Computed values

Formula  System  Functional  Remark  net growth per cycle (GPC) of Mo at 100 °C [atoms/nm²]  net growth per cycle (GPC) of Mo at 200 °C [atoms/nm²]  net growth per cycle (GPC) of Mo at 300 °C [atoms/nm²]  net growth per cycle (GPC) of Mo at 400 °C [atoms/nm²]
thermal ALD of Mo on Mo(111) from MoO2Cl2, then O2  doses: 10 Pa for 2 s then 100 Pa for 10 s, with 5 s purges  a mean-field microkinetic model on optB88-vdW//rev-vdW-DF2 (worse than guessing on published processes)  this model missed its lab check; saturation is unsure, as dense layers rebuild the surface; no growth of Mo, with solid MoO2 favoured; that may be false, as this functional puts deposition too far uphill  0.00  0.00  0.00  0.00